Computed values

[HSE] diamond (carbon), substitutional Sn adjacent to substitutional O, charge +1, spin 1/2, about Cs symmetry, nucleus: C with 4 C at 1.53 to 1.55 Å, 2.35 Å from the atom with the most spin: smallest-magnitude principal value of the ¹³C hyperfine tensor = 18.4 MHz, ¹³C hyperfine principal value A2 (intermediate in magnitude) = 19.0 MHz, largest-magnitude principal component of the carbon-13 HFC tensor = 28.0 MHz, core spin-polarisation contribution to the ¹³C Fermi contact term = -2.59 MHz
[HSE] zincblende carborundum, Zn-on-Si substitution, 3C polytype, charge +1, spin 3/2, about Td symmetry, nucleus: C with 4 Si at 1.88 to 1.89 Å, 6.02 Å from the atom with the most spin, mean of 12 alike: smallest-magnitude principal value of the ¹³C hyperfine tensor = 0.02 MHz, ¹³C hyperfine principal value A2 (intermediate in magnitude) = -0.05 MHz, largest-magnitude principal component of the carbon-13 HFC tensor = 1.28 MHz, core spin-polarisation contribution to the ¹³C Fermi contact term = -0.46 MHz